Q: What does PBE+D3(BJ) give for hcp Cu (P63/mmc) (-1.6% biaxial strain in the (0001) plane)?
A: The density of states within about 0.2 eV of the Fermi level is 0.322 states/eV per atom, the mean Fermi velocity is 10.06 10⁵ m/s and the energy relative to the unstrained cell is 7.477 meV/atom.

Task: estimate the PBEsol result for TiV2NbO8 (Cmm2).
Answer: formation energy -2.65 eV/atom